Calculated properties

| Formula | Symmetry | Theory | Minimum optical phonon frequency ω_min at the Γ point (imaginary modes negative) [cm^-1] |
|---|---|---|---|
| CSi9 | I-4 | r²SCAN | 201.0 |